{"compound": "amorphous HfO₂ surface at a coverage of 6.7 F atoms per nm²", "system": "surface Hf atom (bonded to 5 F and 2 O; 1.7 Å below the adsorbate-free surface's top heavy atom) beside reacted XeF2 (split into Xe (with no bond to the surface) and 2 × F (on Hf)), adsorbed at an areal density of 0.84/nm²", "method": "r²SCAN ΔSCF on r²SCAN+rVV10 geometries", "remark": "its lab check passed, but had no case like this; one small patch, and a learned potential made the glass; the surface is metastable, as it has a lower form; its calibration, in a metal, may not carry over; other products may be lower; less sure for a transition metal in a compound", "E_B(Hf 4f7/2) (adsorbate-free surface E_vac = 0, calibrated to one experimental line) [eV]": 24.02}